Simulation summary

alpha-quartz silicon(IV) oxide, Si vacancy, q = -4 | r2SCAN | O Bader charge (one atom, 3.2 Å from the defect center): -1.62 e | O Bader charge (one atom, 3.5 Å from the defect center): -1.59 e | Si Bader charge (one atom, 3.6 Å from the defect center): 3.17 e | Si Bader charge (one atom, 4.1 Å from the defect center): 3.25 e | Si Bader charge (one atom, 4.4 Å from the defect center): 3.19 e | O Bader charge (one atom, 4.5 Å from the defect center): -1.61 e